HSE06, on the structure from r2SCAN predicts that MgFeGaO<sub>4</sub> in Imma has an electronic dielectric constant of 3.80.

HSE06 predicts that MgPt<sub>3</sub>O<sub>6</sub> in Cmmm has an electronic dielectric constant of 7.50, a lowest zone-centre optical mode frequency of 137 cm⁻¹ and a highest phonon frequency at Γ with the non-analytical term correction of 776 cm⁻¹.

HSE06, on the structure from r2SCAN predicts that Li2MnSiS4 in I-4 has an electronic dielectric constant of 4.17.

PBEsol+U, on the structure from r2SCAN+U gives Sr<sub>2</sub>GdCu<sub>2</sub>TaO<sub>8</sub> in I4/mcm an electronic dielectric constant of 6.24.

r2SCAN+U gives alpha-vanadium pentoxide an electronic dielectric constant of 4.93, a wavenumber of the softest optical phonon of 66 cm⁻¹, a highest phonon frequency at Γ with the non-analytical term correction of 1110 cm⁻¹, a largest principal refractive index of 2.41 and a largest principal Born effective charge of V of 6.60 e. When it is measured, the electronic permittivity is 4.

HSE06 predicts that HfGe<sub>2</sub>O<sub>6</sub> in C2/c has an electronic dielectric constant of 3.03, a lowest zone-centre optical mode frequency of 66 cm⁻¹ and a highest phonon frequency at Γ with the non-analytical term correction of 1007 cm⁻¹.

HSEsol predicts that Tl<sub>5</sub>NdS<sub>4</sub> in C2/m has an electronic dielectric constant of 8.53, a lowest zone-centre optical mode frequency of -7 cm⁻¹ and a highest phonon frequency at Γ with the non-analytical term correction of 268 cm⁻¹.

HSEsol gives CuMg<sub>2</sub>InS<sub>4</sub> in Pmn2<sub>1</sub> an electronic dielectric constant of 4.94, a lowest zone-centre optical mode frequency of 54 cm⁻¹ and a highest phonon frequency at Γ with the non-analytical term correction of 407 cm⁻¹.

r2SCAN predicts that Hf<sub>3</sub>GeO<sub>8</sub> in I-42m has an electronic dielectric constant of 4.52, a lowest zone-centre optical mode frequency of 89 cm⁻¹, a highest phonon frequency at Γ with the non-analytical term correction of 795 cm⁻¹, an average polar-mode frequency ⟨ω⟩ of 168 cm⁻¹ and a smallest eigenvalue of the total (electronic + ionic) static dielectric tensor of 15.0.

HSE06 gives BaLa<sub>2</sub>ZnO<sub>5</sub> in I4/mcm an electronic dielectric constant of 4.16, a lowest zone-centre optical mode frequency of 62 cm⁻¹ and a highest phonon frequency at Γ with the non-analytical term correction of 636 cm⁻¹.

r2SCAN gives beta-La2WO6 in P212121 an electronic dielectric constant of 4.71, a lowest zone-centre optical mode frequency of 39 cm⁻¹, a highest phonon frequency at Γ with the non-analytical term correction of 884 cm⁻¹ and an average polar-mode frequency ⟨ω⟩ of 93 cm⁻¹.

r2SCANh gives tricalcium aluminate in I4/mmm an electronic dielectric constant of 3.25, a lowest zone-centre optical mode frequency of 131 cm⁻¹ and a highest phonon frequency at Γ with the non-analytical term correction of 837 cm⁻¹.